First-principles data

hydroxylated wurtzite ZnO(10-10), with 3.0 terminal OH, 3.0 bridging OH and 3.0 H2O per nm², Zr atom (in C6H18N3Zr; bonded to 3 N, and to 2 O of the surface) of the adsorbed product of the step O-H* + Zr(NMe2)4 → O-Zr(NMe2)3* + HNMe2, coverage 0.75 per nm² by r2SCAN ΔSCF on r2SCAN+rVV10 geometries (remark: not checked against measurements; the product may have lower forms; less sure for a transition metal in a compound) -> ΔBE(Zr 3d5/2) relative to Zr bonded to 4 N in gas-phase Zr(NMe2)4 -0.15 eV, initial-state part of the Zr 3d5/2 shift (relative to Zr bonded to 4 N in gaseous Zr(NMe2)4) 0.53 eV, final-state (screening) part of the Zr 3d5/2 shift (relative to Zr bonded to 4 N in gaseous Zr(NMe2)4) -0.68 eV
hydroxylated monoclinic ZrO2 (-111) facet with 4.5 μ-OH groups per nm², surface Zr atom (bonded to 6 O, and to Cl of the adsorbate; 1.5 Å below the adsorbate-free surface's top heavy atom) beside intact adsorbed AlMe2Cl, areal coverage of 0.75 per square nanometer by HSE06 ΔSCF on r2SCAN+rVV10 geometries (remark: its lab check passed, but had no case like this; partly dissociated, with a bond stretched by over 18%; a bond of the surface opens; less sure for a transition metal in a compound) -> ΔE_B(Zr 3d5/2) relative to the substrate line 0.14 eV
hydroxylated anatase TiO2(001) slab with 4.7 terminally bound OH per nm² of surface, Zr atom (in C11H24N3Zr; bonded to 3 N and 5 C, and to O of the surface) of reacted ZrCp(NMe2)3 (turned into C11H24N3Zr (with H from the slab, on O)), areal coverage of 0.78 per square nanometer by PBEsol ΔSCF on r2SCAN+rVV10 geometries (remark: not checked against measurements; the real surface's full reconstruction is left out; other products may be lower; less sure for a transition metal in a compound) -> Zr 3d5/2 core-level shift (CLS) vs. gas-phase CpZr(NMe2)3 Zr bonded to 3 N and 5 C 0.43 eV